Calculated properties

Within DFT (r2SCAN), an O atom (bonded to 1 In, 1 Ga and 1 Zn; 3.90 Å from the defect) at an O vacancy (charge 0; the missing O was bonded to 1 In and 2 Zn; nearest metals Zn at 1.7 Å, Zn at 1.7 Å, In at 2.5 Å, Ga at 3.6 Å and Zn at 3.6 Å) in InGaZnO4 (amorphous, quench rate = 270 K/ps) (remark: not checked against measurements; a learned potential made the glass; with the core hole its sign may differ) is found to have an initial-state O 1s binding-energy shift (relative to its element's mean in the defect-free film) of -0.37 eV and an initial-state O 1s binding-energy shift (relative to the same atom without the defect) of -0.31 eV.
Within DFT (r2SCAN), an O atom (bonded to 3 In; 3.76 Å from the defect) at an O vacancy holding one H (charge +1; as H on metal; the missing O was bonded to 4 In; nearest metals In at 2.1 Å, In at 2.2 Å, In at 2.3 Å, In at 3.0 Å and Ga at 3.3 Å) in a-InGaO (In:Ga = 3:1) (remark: not checked against measurements; a learned potential made the glass; without the cell's charged background, about 0.2 eV higher per unit of positive charge; with the core hole its sign may differ) is found to have an initial-state O 1s binding-energy shift (relative to its element's mean in the defect-free film) of 0.14 eV and an initial-state O 1s binding-energy shift (relative to the same atom without the defect) of 0.24 eV.